Compound & Case & Theory & Remark & Highest filled level relative to the wurtzite phase's (aligned at the anions) [eV] & Lowest empty level relative to the wurtzite phase's (aligned at the anions) [eV] \\
\hline
rock salt Al0.75Sc0.25N with C on 4.17% of the anion sites and O on 4.17% of the anion sites & zero external stress, random alloy modelled by one Al₃₆Sc₁₂C₂N₄₄O₂ SQS & HSE06 on r2SCAN+rVV10 geometries & not checked against measurements & 0.36 & -0.54 \\
layered hexagonal phase of AlN containing calcium at 16.7% and germanium at 16.7% of the cation sites, constrained to stay flat & zero external stress, random alloy modelled by one Al₃₂Ca₈Ge₈N₄₈ SQS & HSE06 on r2SCAN+rVV10 geometries & not checked against measurements & 0.40 & 0.04 \\
rock salt ZnO with Na on 8.33% of the cation sites and Y on 8.33% of the cation sites & stress-free, one quasi-random Zn40Na4Y4O48 cell & HSE06 on r2SCAN+rVV10 geometries & not checked against measurements & -0.15 & 0.33 \\
layered hexagonal phase of Al₀.₇₅Sc₀.₂₅N containing magnesium at 2.08% and silicon at 2.08% of the cation sites, constrained to stay flat & zero external stress, random alloy modelled by one Al₃₄Sc₁₂SiMgN₄₈ SQS & HSE06 on r2SCAN+rVV10 geometries & not checked against measurements & 1.22 & -0.40 \\
rocksalt-structured ZnO with substitutional Mn at a cation fraction of 25% & zero external stress, random alloy modelled by one Zn₃₆Mn₁₂O₄₈ SQS & HSE06 on r2SCAN+rVV10 geometries & not checked against measurements; an electronic state is unsure & 0.54 & 0.37 \\
calcium and hafnium co-doped Al₀.₆₇Sc₀.₃₃N, rocksalt phase, at 4.17% and 4.17% of the cation sites, respectively & zero external stress, random alloy modelled by one Al₂₈Sc₁₆Hf₂Ca₂N₄₈ SQS & HSE06 on r2SCAN+rVV10 geometries & not checked against measurements & 1.07 & -0.95 \\
beryllium and zirconium co-doped AlN, rocksalt phase, at 12.5% and 12.5% of the cation sites, respectively & zero external stress, random alloy modelled by one Al₃₆Be₆Zr₆N₄₈ SQS & HSE06 on r2SCAN+rVV10 geometries & not checked against measurements & 0.21 & -0.13 \\
beryllium and silicon co-doped AlN, rocksalt phase, at 8.33% and 8.33% of the cation sites, respectively & zero external stress, random alloy modelled by one Al₄₀Be₄Si₄N₄₈ SQS & HSE06 on r2SCAN+rVV10 geometries & not checked against measurements & 0.56 & 0.52 \\
layered hexagonal phase of GaN containing magnesium at 12.5% and tungsten at 4.17% of the cation sites, constrained to stay flat & zero external stress, random alloy modelled by one Ga₄₀Mg₆W₂N₄₈ SQS & HSE06 on r2SCAN+rVV10 geometries & not checked against measurements & 0.31 & 0.12 \\
layered hexagonal phase of AlN containing zinc at 12.5% and germanium at 12.5% of the cation sites, constrained to stay flat & zero external stress, random alloy modelled by one Al₃₆Zn₆Ge₆N₄₈ SQS & HSE06 on r2SCAN+rVV10 geometries & not checked against measurements & 0.94 & 0.17 \\
sphalerite-structure AlN:(Be,Ge) with 4.17 at.% Be and 4.17 at.% Ge relative to all cations & zero external stress, random alloy modelled by one Al₄₄Be₂Ge₂N₄₈ SQS & HSE06 on r2SCAN+rVV10 geometries & not checked against measurements & 0.19 & -1.12 \\
calcium and tin co-doped AlN, rocksalt phase, at 16.7% and 16.7% of the cation sites, respectively & zero external stress, random alloy modelled by one Al₃₂Ca₈Sn₈N₄₈ SQS & HSE06 on r2SCAN+rVV10 geometries & not checked against measurements & 0.17 & 1.05 \\
calcium and niobium co-doped GaN, rocksalt phase, at 33.3% and 16.7% of the cation sites, respectively & zero external stress, random alloy modelled by one Ga₂₄Ca₁₆Nb₈N₄₈ SQS & HSE06 on r2SCAN+rVV10 geometries & not checked against measurements & -0.52 & -0.16 \\
lithium and phosphorus co-doped AlN, rocksalt phase, at 16.7% and 16.7% of the cation sites, respectively & zero external stress, random alloy modelled by one Al₃₂Li₈P₈N₄₈ SQS & HSE06 on r2SCAN+rVV10 geometries & not checked against measurements & -1.34 & 0.76 \\
layered hexagonal (held flat) Zn0.67Mg0.33O with Sc on 4.17% of the cation sites and compensating vacancies on 2.08% of the cation sites & stress-free, one quasi-random Zn29Mg16Sc2O48 cell & HSE06 on r2SCAN+rVV10 geometries & not checked against measurements & -0.01 & 0.10 \\
layered hexagonal phase of AlN containing magnesium at 25% and tin at 25% of the cation sites, constrained to stay flat & zero external stress, random alloy modelled by one Al₂₄Mg₁₂Sn₁₂N₄₈ SQS & HSE06 on r2SCAN+rVV10 geometries & not checked against measurements & 0.43 & 0.28 \\
layered hexagonal (held flat) AlN with Li on 8.33% of the cation sites and Ta on 8.33% of the cation sites & stress-free, one quasi-random Al40Li4Ta4N48 cell & HSE06 on r2SCAN+rVV10 geometries & not checked against measurements & 0.26 & 0.42 \\
held-flat layered hexagonal AlN with P on the anion site at 8.33% occupancy & Al₄₈P₄N₄₄ periodic cell, no epitaxial constraint, relaxed lattice & HSE06 on r2SCAN+rVV10 geometries & not checked against measurements & 0.73 & -0.03 \\
layered hexagonal phase of GaN containing magnesium at 12.5% and tin at 12.5% of the cation sites, constrained to stay flat & zero external stress, random alloy modelled by one Ga₃₆Mg₆Sn₆N₄₈ SQS & HSE06 on r2SCAN+rVV10 geometries & not checked against measurements & 0.36 & 0.18 \\
rocksalt-structured AlN with substitutional Y at a cation fraction of 25% & zero external stress, random alloy modelled by one Al₃₆Y₁₂N₄₈ SQS & HSE06 on r2SCAN+rVV10 geometries & not checked against measurements & 0.40 & -0.17 \\
vacancy-compensated Be-substituted B1-AlN (dopant cation fraction 18.8%, 6.25% of N sites empty) & zero external stress, random alloy modelled by one Al₃₉Be₉N₄₅ SQS & HSE06 on r2SCAN+rVV10 geometries & not checked against measurements & 0.79 & 0.83 \\
ZB GaN containing 16.7% chromium (cation basis) & zero external stress, random alloy modelled by one Ga₄₀Cr₈N₄₈ SQS & HSE06 on r2SCAN+rVV10 geometries & not checked against measurements & 0.13 & 0.06 \\